According to rev-vdW-DF2, the bond scission of adsorbed CH₂ that gives CH* and H* on molybdenum (321) (remark: this method missed its lab check) has an Ea from the adsorbed reactant of 0.33 eV.
At the optB88-vdW//rev-vdW-DF2 level, dissociation of adsorbed cyclo[C(C(CH)(CH₃))CHCHC(CH₃)CHCH] into cyclo[C(C(C)(CH₃))CHCHC(CH₃)CHCH]* and H* on Ru(0001) (remark: the same calculation in rev-vdW-DF2 missed its lab check) shows an Ea from the adsorbed reactant of 0.40 eV.